First-principles data

r²SCAN run on cubic iridium [#225], W_Ir at the (111) intrinsic stacking fault (remark: not checked against measurements) finished: segregation energy at the site closest to the fault plane (negative = bound) = -0.284 eV
r2SCAN (VASP) run on GaAs [F-43m], As vacancy at the intrinsic stacking fault on (111), charge +1 (remark: not checked against measurements; uncertain by about 0.005 eV from the potential step across the fault) finished: dopant segregation energy at the site closest to the fault plane, taken from the side of the polar fault with the lower dopant energy, negative values meaning segregation is favored = -0.088 eV
PBEsol on r2SCAN geometries run on Rh [Fm-3m], Ta on Rh's site at the top of the slip by 1/6[11-2] on (111) (remark: not checked against measurements) finished: segregation energy at the site closest to the fault plane (negative = bound) = -0.013 eV, E_seg at the most stable site near the fault, negative for binding = -0.146 eV
PBEsol on r2SCAN geometries run on tetragonal molybdenum disilicide [#139], Pt replacing Mo at a stacking fault with (110) fault plane, rigid-body shift (1/4)[1-11] (remark: not checked against measurements) finished: segregation energy at the site closest to the fault plane (negative = bound) = 0.434 eV, E_seg at the most stable site near the fault, negative for binding = -0.072 eV
PBEsol on rescaled r2SCAN geometries (VASP) run on cubic gallium antimonide [#216], aluminum on a gallium site at an antiphase domain boundary lying on (110), q = 0 (remark: not checked against measurements) finished: segregation energy at the site closest to the fault plane (negative = bound) = 0.127 eV, E_seg at the most stable site near the fault, negative for binding = 0.003 eV
r2SCAN (VASP) run on cubic aluminum phosphide [#216], Ti_Al at the (111) intrinsic stacking fault, q = +1 (remark: not checked against measurements; uncertain by about 0.005 eV from the potential step across the fault) finished: dopant segregation energy at the site closest to the fault plane, taken from the side of the polar fault with the lower dopant energy, negative values meaning segregation is favored = 0.001 eV, dopant segregation energy at the most favorable site near the fault, taken from the side of the polar fault with the lower dopant energy, negative values meaning segregation is favored = -0.010 eV
r²SCAN run on cubic aluminum arsenide [#216], tin on an arsenic site at an antiphase domain boundary lying on (110), translated along the interface relative to the ideal geometry, total charge -1 (remark: not checked against measurements; the reference site may not be converged) finished: segregation energy at the site closest to the fault plane (negative = bound) = -0.842 eV
RPBE on r2SCAN geometries run on orthorhombic titanium disilicide [#70], Ge replacing Ti at a stacking fault with (001) fault plane, 1/4[110] shift, indexed in the cell with c > a > b (remark: not checked against measurements) finished: segregation energy at the site closest to the fault plane (negative = bound) = -0.233 eV, E_seg at the most stable site near the fault, negative for binding = -0.244 eV
RPBE on r2SCAN geometries run on cubic copper [#225], C interstitial at the (111) ISF (remark: not checked against measurements) finished: minimum segregation energy over the fault sites (E_seg < 0 when bound) = -0.166 eV
r2SCAN (VASP) run on hexagonal silicon carbide [#186], substitutional P on the C site at the (5,3) triple Shockley stacking fault on the (0001) plane, 4H polytype, Zhdanov notation read towards the Si face, charge state +1 (remark: not checked against measurements; uncertain by about 0.01 eV from the potential step across the fault) finished: energy change on moving the guest from a bulk cubic site on its lower-energy side of the polar fault to the site nearest the fault plane (negative if bound) = 0.224 eV, energy change on moving the guest from a bulk cubic site on its lower-energy side of the polar fault to the lowest-energy site near the fault (negative if bound) = 0.101 eV
PBEsol on r2SCAN geometries run on cubic zinc selenide [#216], Cu interstitial at the (111) ISF, q = +1 (remark: not checked against measurements) finished: minimum segregation energy over sites in the planar fault, for the side of the polar fault on which the defect has the lower energy, negative if bound to the fault = 0.034 eV, dopant segregation energy at the most favorable site near the fault, taken from the side of the polar fault with the lower dopant energy, negative values meaning segregation is favored = -0.002 eV
RPBE on r2SCAN geometries run on cubic niobium [#229], substitutional P on the Nb site at the maximum of the generalized stacking fault energy (GSFE) curve for 1/2[1-11] slip on the (110) plane (remark: not checked against measurements) finished: segregation energy at the site closest to the fault plane (negative = bound) = -0.470 eV